rev-vdW-DF2 run on uncovered (0001) face of ruthenium, band of the symmetric Ta-Cl stretch of Cl bonded to Ru and Ta (mixed with the Ru-Cl stretch of Cl bonded to Ru and Ta; one mode per cell) at the reacting site after the step TaCl5 → TaCl4* + Cl*, 1.0 nm² cell (remark: such values missed their lab check in r2SCAN+rVV10; the product may have lower forms) finished: harmonic vibrational frequency = 295 cm⁻¹
LC-ωPBE run on As• defect bonded to one each of Al, Ga and In near the Al2O3/In0.5Ga0.5As(001) (As-terminated) interface, 1.0 Å into the In0.5Ga0.5As from interface 2, the lower As-terminated (001) face of In0.5Ga0.5As against Al2O3, total charge 0, reaction: As• + H2O → As-OH + H (remark: one path at one site in one model; the dangling bond's spin starts on another atom; a route with other bond changes is lower; the released atom ends up bonded, not free; an end point may not be fully relaxed; the climb out of an intermediate well exceeds this barrier; more than one step, with one saddle converged; HSE06 and r2SCAN have different tops; not checked against measurements) finished: reverse barrier = 0.07 eV
harmonic transition-state theory on r2SCAN+rVV10//rev-vdW-DF2 run on CH3CH(CH3)OH* decomposition to CH3CH(CH3)O* + H* over Ir(111) in the presence of coadsorbed ethylcyclopentadienyl (EtCp) at 1.9 nm⁻², 1.61 nm² cell (remark: the same calculation in rev-vdW-DF2 missed its lab check on clean surfaces' barriers; any barrier to entering the layer is left out; may be too fast, as any rise to the separated fragments isn't counted) finished: common logarithm of the reaction probability per surface collision from the gas phase at 300 °C, layer blocking not included = -0.6
harmonic transition-state theory on r2SCAN+rVV10//rev-vdW-DF2 run on reaction Hf(N(CH3)2)2(NH2)(Cp)* → Hf(N(CH3)2)2Cp(NH)* + H* on Hf/N-terminated HfN(100) (remark: the same calculation in rev-vdW-DF2 missed its lab check on barriers; the barrier may be too low, as DFT didn't follow the whole path) finished: log10(k_f/s⁻¹) at 200 °C = 5.3, log10(k_f/s⁻¹) at 300 °C = 6.7, log10(k_f/s⁻¹) at 400 °C = 7.7, log10(k_rev/s⁻¹) at 300 °C, per site at unit coverages = -1.9
GGA-PBEsol run on fluorinated hexagonal La2O3(0001), with 15.0 F per nm², band of the antisymmetric La-O stretch of O bonded to three La (one mode per cell), 1.2 nm² cell (remark: one of several forms of this termination) finished: bond length averaged over the stretching bonds = 2.320 Å
HISS run on monoclinic zirconia (P2_1/c), substitutional Cl impurity at the O site (ClO), on the O site with 3 Zr neighbours at a mean 2.09 Å, net spin 1 μB at charge 0 and 0 μB at charge -1 (remark: a lower electronic state was found; such values missed their lab check) finished: vertical photoionization energy for electron emission from charge state -1 = 0.88 eV
DD-RSH-CAM run on In3AlAs4 (P-43m), substitutional K impurity at the In site (KIn), an ordered alloy (remark: spin-orbit coupling matters here, and is left out; a charge may not be stable) finished: E(0/−) - E_VBM = 0.61 eV, E_CBM - E(0/−) = 0.55 eV, E(−/2−) - E_VBM = 0.79 eV, E_CBM - E(−/2−) = 0.37 eV
HSE06 hybrid DFT run on wurtzite aluminum nitride (P6_3mc), Zr–Ge complex (ZrAl–GeAl), charge +1, spin 1/2, about Cs symmetry, nucleus: N with 1 Ge at 1.89 Å and 3 Al at 1.91 to 1.93 Å, 5.02 Å from the atom with the most spin (remark: this charge is never the stable one) finished: ¹⁴N isotropic hyperfine coupling constant = 4.78 MHz, nitrogen-14 anisotropic hyperfine parameter (A∥ − a)/2 = 0.37 MHz, ¹⁴N nuclear quadrupole coupling constant = 1.80 MHz, η_EFG = 0.00, Voronoi spin population of the atom = 0.008 electrons, s-orbital spin population in the atom's PAW sphere = 0.002 electrons
RPBE on r2SCAN+rVV10 geometries run on zero-bias MIM junction of FE Hf0.5Zr0.5O2(001) (Pca2_1) with W(110) on both sides, 8 cation planes thick, ordered alloy, bcc W strained to fit the film, abrupt single-domain model, polarization counted from cubic fluorite, with 1/2 N added for each outermost cation at its top interface (remark: not checked against measurements; such voltages were far off in lab checks, mostly with the wrong sign) finished: (φ_n^top − φ_n^bottom)/e at zero displacement field = 0.04 V
LC-ωPBE-D3(BJ)/SMD//B3LYP-D4 run on Si-C bond cleavage of the Si(OH)3-C6H5 cluster by the HF2⁻ anion in aqueous solution (pristine or plasma-exposed low-k film model), 3 further explicit waters, etchant at 1 mol/L, associative path (remark: this method missed its lab check; the change with temperature is unreliable) finished: decadic logarithm of the Eyring–Polanyi rate per bond in s⁻¹ at 80 °C with etchant at 1 mol dm⁻³ = -7.4
HSE06 ΔSCF on r2SCAN+rVV10 geometries run on clean GaN(10-10) surface, F atom (bonded to C; one of 6 alike) of intact adsorbed hexafluoroacetylacetone (enol), coverage 1.01 per nm² (remark: its lab check passed, but had no case like this; at best metastable, as a reacted form is lower) finished: BE(F 1s) relative to E_vac of the surface prior to adsorption (single-line experimental calibration) = 692.80 eV
HSE06 ΔSCF on r2SCAN+rVV10 geometries run on OH-terminated amorphous InGaZnO4 (6.9 OH nm⁻²), surface O atom (bonded to Zn and Ga, and to Hf of the adsorbate; 0.5 Å below the adsorbate-free surface's top heavy atom) beside reacted Hf(NEtMe)4 (turned into C12H33HfN4 (with H from the slab, on Ga and O)), coverage 0.43 per nm² (remark: its lab check passed, but had no case like this; one small patch, and a learned potential made the glass; the surface is metastable, as it has a lower form; other products may be lower) finished: BE(O 1s) relative to E_vac of the surface prior to adsorption (single-line experimental calibration) = 534.37 eV, O 1s BE shift from the substrate signal = -0.16 eV
rev-vdW-DF2 run on OH on Cp-precovered Rh(111) (1.3 Cp/nm²), 1.57 nm² cell finished: nearest surface Rh distance from adsorbate O = 2.13 Å, d_O–H of the adsorbed species = 0.98 Å
rev-vdW-DF2 run on SiBrI3 on the Si-terminated C49-TiSi2(021) surface (a < c < b) (remark: this method missed its lab check on binding energies; some starts fell apart, so it may be short-lived) finished: ΔG of adsorption at 200 °C and a pressure of 10 Pa, harmonic adsorbate model = 0.75 eV, ΔG of adsorption at 300 °C and a pressure of 10 Pa, harmonic adsorbate model = 1.03 eV, ΔG of adsorption at 400 °C and a pressure of 10 Pa, harmonic adsorbate model = 1.29 eV
r2SCAN meta-GGA run on a-InGaZnO (In:Ga:Zn = 2:1:2), In atom (bonded to 6 O; 3.98 Å from the defect) at an O vacancy (charge +2; the missing O was bonded to 2 In, 1 Ga and 1 Zn; nearest metals Ga at 1.6 Å, Zn at 2.1 Å, In at 2.6 Å, In at 2.8 Å and Zn at 3.4 Å) (remark: such values missed their lab check, which had only other elements; a learned potential made the glass) finished: ¹¹⁵In quadrupolar coupling constant C_Q = -189 MHz, quadrupolar asymmetry = 0.10
r2SCAN+rVV10//rev-vdW-DF2 run on reaction 73/5 CuAl(s) + Cu(P(CH3)3)(acac)(g) → 26/15 Cu9Al4(s) + 2/3 Al2O3(s) + 4/3 Al4C3(s) + AlP(s) + 4 CH4(g), acac: acetylacetonate (remark: this method missed its lab check, putting depositions too far uphill) finished: ΔE_rxn (electronic) = -11.51 eV, ΔG_rxn (200 °C, each gas at 1 bar) = -13.02 eV, ΔG_rxn (300 °C, each gas at 1 bar) = -13.25 eV, ΔG_rxn (400 °C, each gas at 1 bar) = -13.50 eV
rev-vdW-DF2 run on [CH3][N]1[Si]2[N]([CH3])[C]12[CH3]* → cyclo[C(CH3)(NCH3)N(CH3)Si]* over Co(0001) (remark: further bonds break past the saddle) finished: nitrogen-silicon distance in the activated complex (bond being broken) = 2.53 Å, TS imaginary mode frequency with a frozen slab (absolute value) = 41 cm⁻¹, q_ads(TS), net Bader charge = 0.42 e, ZPE correction to the forward barrier = 0.00 eV
PBE0-D3(BJ)/SMD//B3LYP-D4 run on the aqueous cleavage of the Ti-O bond of Ti(OH)3-OTi(OH)3 (a cluster model of TiO2) by OH⁻, 6 further explicit waters, etchant at 1 mol/L, hydrolysis (remark: this method missed its lab check; the metal has fewer neighbors than in many solids, so may react far more easily than its film; the metal may hold too few waters; ωB97M-V's barriers on metals are below measured ones; forms with a further bridge, which can be much lower, were left out) finished: ΔG‡(25 °C, largest rise from reactants or any earlier minimum) = 44.0 kJ/mol, decadic logarithm of the Eyring–Polanyi rate per bond in s⁻¹ at 25 °C with etchant at 1 mol dm⁻³ = 5.1
transition-state theory on RPBE//r2SCAN+rVV10 run on OH-covered SiO2 (101) surface (α-cristobalite model) with 4.9 (Si-O)3Si-OH groups per nm², etch step (*O)SiF3 + HF(g) + NH3(g) → *OH + NH3(g) + SiF4(g) (HF breaking the last Si-O back bond, with NH3 as the proton's relay; once the site has reacted with 2 HF), 1.63 nm² cell (remark: r2SCAN+rVV10 missed its lab check on barriers; a higher saddle may lie on the way; a lower path may exist; this method's largest rise lies between other states) finished: log10(k/s⁻¹) from the adsorbed state at 25 °C = -0.7, log10(k/s⁻¹) from the adsorbed state at 250 °C = 5.2, log10(k/s⁻¹) from the adsorbed state at 600 °C = 8.5
r2SCAN+rVV10 run on CO2 on the fluorinated (111) surface of bixbyite Y2O3 carrying 3.1 bridging F atoms per nm², coverage 0.52 per nm², intact (remark: not checked against measurements) finished: electronic adsorption energy ΔE_ads, exothermic negative = -1.35 eV
harmonic transition-state theory on RPBE//rev-vdW-DF2 run on reaction Ni(acac)2* → Ni(CH3C(O)CHC(CH2)O)(acac)* + H* on Ni/Si-terminated NiSi(111) precovered with 7.8 Ni per nm², 1.54 nm² cell, acac: acetylacetonate (remark: may be too fast, as any rise to the separated fragments isn't counted) finished: log10(k_f/s⁻¹) at 200 °C = 1.0, log10(k_f/s⁻¹) at 300 °C = 3.0, log10(k_f/s⁻¹) at 400 °C = 4.4, log10 of the reaction probability per gas-surface collision at 300 °C = -15.0
HSE06 hybrid DFT run on cubic indium phosphide (F-43m), vacancy–Sn complex (VP–SnIn), charge +1, spin 1/2, about Cs symmetry, nucleus: In with 4 P at 2.55 to 2.57 Å, 7.27 Å from the atom with the most spin, mean of 2 alike (remark: this charge is never the stable one) finished: Voronoi spin population of the atom = 0.012 electrons, s-orbital spin population in the atom's PAW sphere = 0.003 electrons, atomic p spin population ρ_p (PAW sphere) = 0.007 electrons, d-orbital spin population in the atom's PAW sphere = 0.002 electrons
HSE06 on r2SCAN geometries run on a-InGaZnO (In:Ga:Zn = 1:3:2), Ga atom (bonded to 4 O; 3.25 Å from the defect) (the 2nd highest in coupling of 3 such) at interstitial H (charge -1; as a hydroxyl; nearest metals Ga at 2.4 Å, Zn at 2.4 Å, In at 2.7 Å, Ga at 3.0 Å and Ga at 3.0 Å) (remark: such values missed their lab check; a learned potential made the glass; metals trap two of the electrons, and in HSE06 such forms are almost never as stable as charge +1) finished: ⁷¹Ga QCC (C_Q) = 15.4 MHz
rev-vdW-DF2 run on H in place of one Ni atom 0.7 Å below the Ni-terminated δ-Ni2Si(100) surface, axes b < a < c, H sits at the side of the vacancy, whose formation is included (remark: this method missed its lab check on pure metals; the clean slab may be magnetic) finished: H-for-Ni substitution energy vs. ½ H2(g) and ferromagnetic bulk Ni = 0.62 eV
r2SCAN meta-GGA run on Mg replacing Ru at the coincidence interface of RuAl(110) with O-terminated α-quartz SiO2(0001), substituting for Ru 1.9 Å from the interface plane, one solute atom per 1.26 nm², matched at 10:6 surface cells, rotated by 0°, SiO2 strained by 1.1% and -1% (remark: not checked against measurements; an idealized interface, with no sites tried inside the SiO2; the partner has distorted; may not be fully relaxed; the host has moments that may be an artifact; the interface was relaxed in a higher electronic state) finished: energy change on moving the solute from a substitutional site in bulk RuAl to the segregation site = -1.54 eV
RPBE on r2SCAN geometries run on MoC (P-6m2), Y on Mo's site (remark: not checked against measurements) finished: heat of solution of yttrium (references: bulk Y and bulk Mo) = 3.38 eV
RPBE on r2SCAN geometries run on silver (#225), substitutional Be (remark: not checked against measurements) finished: dissolution energy of Be, referenced to bulk Be = 1.08 eV
PBEsol on HSE06 geometries run on carbon (Fd-3m), Si–Be complex (SiC–BeC), charge -1, spin 1/2, about C3v symmetry, nucleus: C with 3 C at 1.52 Å and 1 Si at 1.75 Å, 1.75 Å from the atom with the most spin, mean of 3 alike finished: ¹³C Fermi contact term a = 8.76 MHz, axial component b of the carbon-13 hyperfine tensor (A∥ = a + 2b) = 2.19 MHz, Voronoi spin population of the atom = 0.018 electrons
PBEsol + Kubo-Greenwood run on nickel monoaluminide (Pm-3m), titanium atoms randomly occupying aluminum lattice sites, 2.8 per 100 lattice sites, or 6% of the Al sites, atoms at rest, averaged over directions finished: ρ_0 = 20.4 μΩ-cm, concentration-normalised residual resistivity of the defects = 7.2 μΩ cm per % of sites
PW6B95-D3(BJ)//ωB97X-D3(BJ) run on SiH(CH3)2(N(CH3)2) + Al(CH3)3 → Si(CH3)3(N(CH3)2) + AlH(CH3)2 (gas phase, ligand exchange) (remark: not checked against measurements) finished: H(products) − H(reactants) at 298 K = -1.7 kJ/mol
rev-vdW-DF2 run on substitutional Br at the Ti site 3.1 Å below the Si/Ti-terminated TiSi(210) surface, axes b < c < a, Br relaxes off the site finished: Br height above the topmost atoms of the clean surface = -2.29 Å, shift of Br from its lattice site = 1.01 Å, shortest Br–Ti distance = 2.47 Å, shortest Br–Si distance = 2.55 Å, Bader charge on Br = -0.69 e, maximum relaxation distance of any host atom = 0.97 Å
r2SCAN meta-GGA run on amorphous In-Zn oxide (In:Zn = 1:5), Zn atom (bonded to 3 O and 1 H; to 4 O without the defect; 1.73 Å from the defect) at an O vacancy holding one H (charge +1; as H on metal; the missing O was bonded to 4 Zn; nearest metals Zn at 1.9 Å, Zn at 2.0 Å, Zn at 2.1 Å, Zn at 2.1 Å and Zn at 3.5 Å) (remark: not checked against measurements; a learned potential made the glass; without the cell's charged background, about 0.2 eV higher per unit of positive charge; with the core hole its sign may differ) finished: initial-state zinc 1s core-electron binding energy minus its mean value in the film without defects = 0.86 eV, initial-state Zn 1s core-level binding energy shift relative to the same atom in the defect-free structure = 0.97 eV